First-principles data

FeNi2HgN [P4/mmm] by DFT (r2SCAN) => lowest optical phonon frequency at Γ (imaginary shown as negative) 125.3 1/cm
Pt4AgTiCu4 [Pmmm], biaxially strained by -4.5% in the (100) plane by DFT (r2SCAN) => lowest optical phonon frequency at Γ (imaginary shown as negative) 47.26 1/cm
HfBe2 [P6/mmm] by HISS => lowest optical phonon frequency at Γ (imaginary shown as negative) 378.7 1/cm
HfZr2CN2 [Imm2] by DFT (PBEsol) => lowest optical phonon frequency at Γ (imaginary shown as negative) 156.8 1/cm, electron-phonon coupling parameter 0.512, electron mean free path at room temperature 7.987 nm
Ir2CuAl [Fm-3m] by DFT (r2SCAN) => lowest optical phonon frequency at Γ (imaginary shown as negative) 138.7 1/cm
BaMgAu2V2O8 [P-3] by DFT (PBEsol) => lowest optical phonon frequency at Γ (imaginary shown as negative) -35.74 1/cm, one-third of the trace of the high-frequency dielectric tensor 5.880, orientationally averaged refractive index in the long-wavelength limit 2.425, n_e − n_o -0.193
GeTe2 [I4/mmm], same cell size and shape as SnTe2 by r2SCAN+rVV10 => lowest optical phonon frequency at Γ (imaginary shown as negative) -105.7 1/cm
BaLa2Au [P4mm] by DFT (PBEsol) => lowest optical phonon frequency at Γ (imaginary shown as negative) 48.32 1/cm
BaZn2GeSi [I4mm] by SevenNet-0 (machine-learned potential) => lowest optical phonon frequency at Γ (imaginary shown as negative) 42.64 1/cm
Ti3TaRu4 [P4/mmm] by DFT (PBEsol) => lowest optical phonon frequency at Γ (imaginary shown as negative) 74.88 1/cm
Sr2Ni3 [P-3m1] by DFT (PBEsol) => lowest optical phonon frequency at Γ (imaginary shown as negative) 49.78 1/cm
Ti2FeH2 [I4/mmm] by HISS => lowest optical phonon frequency at Γ (imaginary shown as negative) 201.8 1/cm
LaCoNiAs2 [I-4m2], -3% uniaxial strain along [001], other dimensions held by MACE-MPA-0 (machine-learned potential) => lowest optical phonon frequency at Γ (imaginary shown as negative) 19.54 1/cm
Zr2TiPt [P4/mmm], on the lattice of Zr2TiNi by DFT-LDA => lowest optical phonon frequency at Γ (imaginary shown as negative) 121.8 1/cm
Cs2SrF4 [I4/mmm], at a pressure of 1 GPa by DFT (PBEsol) => lowest optical phonon frequency at Γ (imaginary shown as negative) 14.00 1/cm
Cd4SSe2Te [P-4m2] by PET-OMat-S (machine-learned potential) => lowest optical phonon frequency at Γ (imaginary shown as negative) 33.27 1/cm